Simulation summary

At the PET-OMAD-S (machine-learned potential) level, TaNbS4 in I41md (remark: doubtful: the cell and its end members may not have kept one structure) shows an alloy formation enthalpy from the P42/mnm parent compounds NbS2 and TaS2 of -3.510 meV atom⁻¹.